Computed values

compound & case & functional & remark & result \\
\hline
indium gallium oxide (amorphous, 3 In per 1 Ga) & O atom (bonded to 2 In and 2 Ga; 2.46 Å from the defect) at an O vacancy holding two H (charge +2; as one H on metal and a hydroxyl; the missing O was bonded to 3 In and 1 Ga; nearest metals Ga at 2.0 Å, In at 2.1 Å, In at 2.2 Å, In at 2.4 Å and In at 3.6 Å) & r²SCAN & such values missed their lab check; a learned potential made the glass; the sign means little, as η is near 1 & quadrupole coupling C_Q of ¹⁷O 3.25 MHz; field-gradient asymmetry η 0.98 \\
amorphous In-Ga-Zn oxide (In:Ga:Zn = 10:1:1) & O atom (bonded to 3 In and 1 Zn; 3.96 Å from the defect) at interstitial H (charge -1; as H on metal; nearest metals In at 1.8 Å, Zn at 2.7 Å, In at 2.9 Å, In at 3.3 Å and Ga at 3.3 Å) & HSE06 on r²SCAN geometries & such values missed their lab check; a learned potential made the glass; the structure isn't a minimum in HSE06; usually not the lowest form at this charge; the sign means little, as η is near 1 & quadrupole coupling C_Q of ¹⁷O 1.25 MHz \\
a-Ga$_{2}$O$_{3}$ & O atom (bonded to 3 Ga; 3.90 Å from the defect) at interstitial H (charge -1; as a hydroxyl; nearest metals Ga at 2.3 Å, Ga at 2.5 Å, Ga at 2.7 Å, Ga at 2.8 Å and Ga at 3.0 Å) & LAK on r²SCAN geometries & such values missed their lab check; a learned potential made the glass; metals trap two of the electrons; includes a lasting rearrangement of the glass & quadrupole coupling C_Q of ¹⁷O 5.23 MHz \\
indium zinc oxide (amorphous, 2 In per 1 Zn) & O atom (bonded to 3 In and 1 Zn; 3.32 Å from the defect) at interstitial H (charge +1; as a hydroxyl; nearest metals In at 2.6 Å, In at 2.6 Å, In at 2.6 Å, In at 2.7 Å and Zn at 2.8 Å) & LAK on r²SCAN geometries & such values missed their lab check; a learned potential made the glass; includes a lasting rearrangement of the glass & quadrupole coupling C_Q of ¹⁷O -2.09 MHz \\
amorphous phase of In-Ga-Zn-O with 3:1:1 cation stoichiometry & O atom (bonded to 2 In, 1 Ga and 1 Zn; 3.94 Å from the defect) at interstitial H (charge -1; as a hydroxyl; nearest metals Ga at 2.4 Å, Zn at 2.5 Å, In at 2.6 Å, In at 2.8 Å and In at 2.9 Å) & LAK on r²SCAN geometries & such values missed their lab check; a learned potential made the glass; it may ionize in a larger cell; metals trap two of the electrons, and in HSE06 such forms are almost never as stable as charge +1; includes a lasting rearrangement of the glass; the sign means little, as η is near 1 & quadrupole coupling C_Q of ¹⁷O -2.19 MHz \\
a-InGaZnO$_{4}$ & O atom (bonded to 1 In, 1 Ga and 2 Zn; 2.68 Å from the defect) at an O vacancy with one H 2.1 Å away (charge -1; as H on metal; the missing O was bonded to 1 Ga and 2 Zn; the metals nearest to the vacant site are Zn at 1.4 Å, Ga at 1.6 Å, Zn at 2.8 Å, Zn at 3.4 Å and Zn at 3.6 Å) & HSE06 on r²SCAN geometries & such values missed their lab check; a learned potential made the glass; metals trap two of the electrons, and in HSE06 such forms are almost never as stable as charge +1 & quadrupole coupling C_Q of ¹⁷O 4.40 MHz \\
amorphous In-Ga-Zn oxide (In:Ga:Zn = 1:4:1) & O atom (bonded to 1 In and 2 Ga at 1.85 to 2.16 Å), defect-free, quenched sample 8 & HSE06 on r²SCAN geometries & such values missed their lab check; a learned potential made the glass & quadrupole coupling C_Q of ¹⁷O 5.63 MHz \\
amorphous phase of In-Ga-Zn-O with 5:1:6 cation stoichiometry & O atom (bonded to 1 In and 2 Ga; 3.71 Å from the defect) at interstitial H (charge +1; as a hydroxyl; nearest metals Zn at 2.4 Å, Zn at 2.4 Å, In at 2.6 Å, Ga at 2.7 Å and In at 2.9 Å) & r²SCAN & such values missed their lab check; a learned potential made the glass & quadrupole coupling C_Q of ¹⁷O 4.40 MHz; field-gradient asymmetry η 0.37 \\